Simulation summary

Ru(0001) slab with H adatoms in threefold fcc sites at full monolayer coverage, I atom (bonded to 3 Ru of the surface) of reacted SiI4 (split into I3Si (on Ru) and I (on Ru)), coverage 0.99 per nm²; r2SCAN+rVV10 (remark: other products may be lower); shortest adsorbate–surface I–Ru distance: 2.73 Å; d_max(I–Ru_surf): 2.76 Å; vertical offset Δz from the highest non-H atom of the pre-adsorption surface: 2.3 Å